Rb5CoTeO2 (P4/mmm), Cs_{Rb} defect (10-fold site), 1 out of 20 by DFT-HSE06 => substitution energy 0.0 eV
α-diarsenic tritelluride (C2/m), Zn_{As} defect (6-fold site), 1 out of 12 by MACE-MPA-0 (machine-learned potential) (remark: doubtful: it includes the strain energy of another functional's geometry) => substitution energy -0.2 eV
CrAu8 (I4/mmm), Pd substituting for Au (next to 10 Au and 2 Cr), 1 in 24 by DFT-r2SCAN => substitution energy -0.4 eV
Ga5P3Se3 (Pm), I_{Se} defect (3-fold site), 1 out of 9 by DFT-r2SCAN (remark: doubtful) => substitution energy 1.9 eV
VWRh6 (P-6m2), Nb_{V} defect, 1 out of 6 by PET-OMat-S (machine-learned potential) => substitution energy -0.4 eV
ScHfRhZn (P4mm), In_{Zn} defect, 1 out of 8 by DFT-HSE06 (remark: doubtful: the cells may differ in a second way, such as a distortion that only some of them made, so their differences needn't come from the stated change) => substitution energy -0.1 eV
Hf4InGaN2 (P-6m2), S substituting for N, 1 in 8 by DFT-PBEsol (remark: doubtful) => substitution energy 2.1 eV
ordered Hg0.5Zn0.5S (P-4m2), In_{Hg} defect, 1 out of 8 by DFT-HSE06 (remark: doubtful: it includes the strain energy of another functional's geometry) => substitution energy 0.2 eV
Mo3RuCo2Si3 (P3m1), Ni_{Si} defect (next to 3 Co, 3 Mo, 1 Ru and 3 Si), 1 out of 12 by r2SCAN+rVV10 => substitution energy 2.1 eV
gamma-InSe (R3m), Re substituting for In (site 2 of 2), 1 in 14 by DFT-HSE06 (remark: doubtful: it includes the strain energy of another functional's geometry) => substitution energy 4.0 eV
BaCaZnSe3 (Cmcm), Sr_{Ba} defect, 1 out of 6 by DFT-HSE06 (remark: doubtful: it includes the strain energy of another functional's geometry) => substitution energy 0.4 eV
MgWRh2 (P4/mmm), Zr_{W} defect, 1 out of 8 by N12 (remark: doubtful: it includes the strain energy of another functional's geometry) => substitution energy -1.1 eV